Within r²SCAN, La2Y2Ag (I4/mmm) is found to have a volume of 31.2 Å³/atom.

CoMnO₆Te (P4₂nm, No. 102) was studied in r2SCAN+U, where its volume equals 10.4 Å³/atom.